Ga3AlN3Sb [Cm], +2.4% biaxial strain in the (001) plane, other dimensions held by PET-OMat-S (machine-learned potential) (remark: without LO-TO splitting) => maximum zone-center phonon frequency (no LO-TO splitting) 538 cm-1
Al2CS [P-4m2, No. 115] by DFT (PBEsol) (remark: without LO-TO splitting) => maximum zone-center phonon frequency (no LO-TO splitting) 713 cm-1
BiSbSTeSe [Cm, No. 8] by r²SCAN+rVV10 => formation energy referenced to the C2/m phases of BiSbSTe2 and BiSbSSe2 7.890 meV/atom
B4P2BiSb [P-4m2, No. 115] by HSE06 hybrid DFT (remark: doubtful) => conduction-band effective mass 0.28 mₑ